Computed values

amorphous InGaZnO_x (In/Ga/Zn molar ratio 3/1/2), O atom (bonded to 1 In and 3 Zn; 3.34 Å from the defect) at interstitial H (charge +1; as a hydroxyl; nearest metals In at 2.6 Å, In at 2.7 Å, In at 2.8 Å, Ga at 2.8 Å and In at 2.9 Å) / LAK on r2SCAN geometries (remark: such values missed their lab check; a learned potential made the glass; the sign means little, as η is near 1) / C_Q (e²qQ/h) of ¹⁷O: -1.82 MHz